Calculations on orthorhombic Ta2Pt3S8 (Pbam, orthorhombic) with r2SCAN yield a cohesive energy per atom with spin-orbit coupling (SOC) of 5.01 eV/atom.

Calculations on tetragonal tungstia (P4/nmm, tetragonal) with r2SCAN yield a cohesive energy per atom with spin-orbit coupling (SOC) of 6.32 eV/atom. Experiment gives WO3 (P21/c) a cohesive energy of 2439.8 kJ/mol (enthalpy of atomisation at 298.15 K).

With r2SCAN+rVV10, we obtain for rhombohedral Ta2W2O11 (R-3m, rhombohedral) a cohesive energy per atom with spin-orbit coupling (SOC) of 6.85 eV/atom.

With r2SCAN+rVV10, we obtain for monoclinic IrF5 (iridium(V) fluoride) (C2/c, monoclinic) a cohesive energy per atom with spin-orbit coupling (SOC) of 3.51 eV/atom.

Calculations on monoclinic Zn3Ta2O8 (C2/c, monoclinic) with r2SCAN yield a cohesive energy per atom with spin-orbit coupling (SOC) of 5.68 eV/atom.